According to PBEsol, the band of the twist of SiH2 bonded to Cl and Si (one mode per cell) at the reacting site after the step SiH2Cl2(g) → SiH2Cl* + Cl* (at two bonded surface atoms (bare Si and bare Si)) on otherwise H-covered Si(110) (1.3 nm² cell) (remark: the product may have lower forms) has a harmonic wavenumber of 670 cm-1.